Calculated properties

titanium disilicide (space group Fddd, #70), substrate-free layer, 1.24 nm thick, parallel to the (010) plane, with a the shortest axis and c the longest, 18 atomic layers, both faces Si-terminated and cut 0.72 Å above the next Ti layer; RPBE on rescaled r²SCAN geometries (remark: not checked against measurements); energy per atom relative to the bulk crystal at 0 K: 0.243 eV atom⁻¹; surface excess energy based on nominal area at 0 K: 1.68 J/m^2
molybdenum (space group Im$\bar{3}$m, #229), substrate-free layer, 0.16 nm thick, parallel to the (100) plane, 1 atomic layer; r²SCAN (remark: not checked against measurements; the relaxation wasn't fully converged; magnetic here, unlike the bulk, perhaps spuriously); energy per atom relative to the bulk crystal at 0 K: 4.606 eV atom⁻¹; surface excess energy based on nominal area at 0 K: 3.71 J/m^2
silver (space group Fm$\bar{3}$m, #225), substrate-free layer, 4.98 nm thick, parallel to the (111) plane, 21 atomic layers; RPBE on rescaled r²SCAN geometries (remark: not checked against measurements); energy per atom relative to the bulk crystal at 0 K: 0.024 eV atom⁻¹; surface excess energy based on nominal area at 0 K: 0.54 J/m^2
TaAs (space group I41md), free-standing 1.64 nm diameter [100] nanowire, 42 atoms per repeat, as Ta21As21; PBEsol on rescaled r²SCAN geometries (remark: not checked against measurements; partly reconstructed from the ideal cut); energy per atom relative to the bulk crystal at 0 K: 0.589 eV atom⁻¹; surface excess energy based on nominal area at 0 K: 2.26 J/m^2
rhodium silicide (space group P2$_{1}$3, #198), free-standing [100] nanowire (d = 0.84 nm), 20 atoms per repeat, as Rh10Si10; PBEsol on rescaled r²SCAN geometries (remark: not checked against measurements); energy per atom relative to the bulk crystal at 0 K: 0.763 eV atom⁻¹; surface excess energy based on nominal area at 0 K: 2.00 J/m^2
tungsten carbide (space group P$\bar{6}$m2, #187), free-standing [0001] nanowire (d = 0.87 nm), 16 atoms per repeat, as W8C8; r²SCAN (remark: not checked against measurements; magnetic here, unlike the bulk, perhaps spuriously); energy per atom relative to the bulk crystal at 0 K: 1.110 eV atom⁻¹; surface excess energy based on nominal area at 0 K: 3.68 J/m^2
tantalum (space group Im$\bar{3}$m, #229), free-standing [100] nanowire (d = 0.46 nm), 3 atoms per repeat; r²SCAN (remark: not checked against measurements; magnetic here, unlike the bulk, perhaps spuriously); energy per atom relative to the bulk crystal at 0 K: 2.894 eV atom⁻¹; surface excess energy based on nominal area at 0 K: 2.93 J/m^2
nickel monoaluminide (space group Pm$\bar{3}$m, #221), free-standing [100] nanowire (d = 1.71 nm), 56 atoms per repeat, as Al28Ni28; RPBE on rescaled r²SCAN geometries (remark: not checked against measurements); energy per atom relative to the bulk crystal at 0 K: 0.326 eV atom⁻¹; surface excess energy based on nominal area at 0 K: 1.83 J/m^2
Ru (space group P63/mmc), free-standing 0.64 nm diameter [0001] nanowire, 10 atoms per repeat; PBEsol on rescaled r²SCAN geometries (remark: not checked against measurements); energy per atom relative to the bulk crystal at 0 K: 2.040 eV atom⁻¹; surface excess energy based on nominal area at 0 K: 3.88 J/m^2
niobium (space group Im$\bar{3}$m, #229), free-standing [110] nanowire (d = 0.63 nm), 8 atoms per repeat; r²SCAN (remark: not checked against measurements); energy per atom relative to the bulk crystal at 0 K: 1.819 eV atom⁻¹; surface excess energy based on nominal area at 0 K: 2.51 J/m^2
platinum (space group Fm$\bar{3}$m, #225), free-standing [110] nanowire (d = 0.98 nm), 14 atoms per repeat; GGA-PBEsol (remark: not checked against measurements); energy per atom relative to the bulk crystal at 0 K: 0.822 eV atom⁻¹; surface excess energy based on nominal area at 0 K: 2.15 J/m^2
gold (space group Fm$\bar{3}$m, #225), substrate-free layer, 1.86 nm thick, parallel to the (100) plane, 9 atomic layers; r²SCAN (remark: not checked against measurements); energy per atom relative to the bulk crystal at 0 K: 0.123 eV atom⁻¹; surface excess energy based on nominal area at 0 K: 1.04 J/m^2